Ag2Sb3Te3Se2 (I4/mmm), 121Sb Mössbauer spectrum | r²SCAN+rVV10 | mean IS (vs. InSb) -5.00 mm/s
BaAg2Sb2 (P4/nmm), 121Sb Mössbauer spectrum | r²SCAN+rVV10 | mean IS (vs. InSb) -0.31 mm/s
orthorhombic LaTiSb3 (Pbcm), Sb-121 Moessbauer spectrometry | r²SCAN+rVV10 | mean IS (vs. InSb) -0.09 mm/s
cubic MnCoSb (Fm-3m), Sb-121 Moessbauer spectrometry | r2SCAN | mean IS (vs. InSb) 1.83 mm/s
Li4Nb3V3Sb2O16 (Cm), 121Sb Mössbauer spectrum | r2SCAN | mean IS (vs. InSb) -7.47 mm/s
LaAcTh2Sb4 (P2/m), 121Sb Mössbauer spectrum | r²SCAN+rVV10 | mean IS (vs. InSb) 1.27 mm/s
monoclinic SrPtAuSb2 (P21/m), Sb-121 Moessbauer spectrometry | r2SCAN | mean IS (vs. InSb) 0.03 mm/s
orthorhombic La3Ni6Sb5 (Pmmn), Sb-121 Moessbauer spectrometry | r2SCAN | mean IS (vs. InSb) 1.68 mm/s
monoclinic FePtSb4 (P2/m), Sb-121 Moessbauer spectrometry | r2SCAN | mean IS (vs. InSb) -0.31 mm/s
tetragonal LiLaSb2 (P4/nmm), Sb-121 Moessbauer spectrometry | r²SCAN+rVV10 | mean IS (vs. InSb) 0.15 mm/s
monoclinic Sr2CaAl2Sb4 (C2/m), Sb-121 Moessbauer spectrometry | r²SCAN+rVV10 | mean IS (vs. InSb) 0.84 mm/s
monoclinic Sc6Sb3As2Se (C2/m), Sb-121 Moessbauer spectrometry | r2SCAN | mean IS (vs. InSb) 1.34 mm/s
monoclinic NbSb3O8 (Pc), Sb-121 Moessbauer spectrometry | r2SCAN | mean IS (vs. InSb) -0.93 mm/s
CeVSb3 (Pbcm), 121Sb Mössbauer spectrum | r²SCAN+rVV10 | mean IS (vs. InSb) -0.12 mm/s
orthorhombic Sc5Zr5Sb6 (Amm2), Sb-121 Moessbauer spectrometry | r2SCAN | mean IS (vs. InSb) 1.95 mm/s
monoclinic La4Sb2PS (P2/m), Sb-121 Moessbauer spectrometry | r²SCAN+rVV10 | mean IS (vs. InSb) 1.08 mm/s
Sc6Sb5As (C2/m), 121Sb Mössbauer spectrum | r2SCAN | mean IS (vs. InSb) 1.26 mm/s
rhombohedral La5BiSb4 (R-3m), Sb-121 Moessbauer spectrometry | r²SCAN+rVV10 | mean IS (vs. InSb) 1.06 mm/s
tetragonal InSb2Te (P4/mmm), Sb-121 Moessbauer spectrometry | r²SCAN+rVV10 | mean IS (vs. InSb) -2.49 mm/s
tetragonal Ba2RhPt4Sb3 (P-4m2), Sb-121 Moessbauer spectrometry | r2SCAN | mean IS (vs. InSb) 1.14 mm/s
monoclinic Sb3Te2S8 (C2/m), Sb-121 Moessbauer spectrometry | r²SCAN+rVV10 | mean IS (vs. InSb) -7.22 mm/s
La2PdAgSb4 (P-4m2), 121Sb Mössbauer spectrum | r²SCAN+rVV10 | mean IS (vs. InSb) -0.12 mm/s
monoclinic WSb2O6 (P21), Sb-121 Moessbauer spectrometry | r2SCAN | mean IS (vs. InSb) -4.71 mm/s
tetragonal Sb3O2S3 (I4/mmm), Sb-121 Moessbauer spectrometry | r²SCAN+rVV10 | mean IS (vs. InSb) -7.79 mm/s